DFT results

compound & symmetry & system & theory & computed band gap [eV] \\
\hline
Ba2HfZrO6 & Fm-3m & -2% biaxial strain in the (001) plane & PBEsol & 3.30 \\
NaCd2InBr6 & R3 & - & PBEsol & 0.91 \\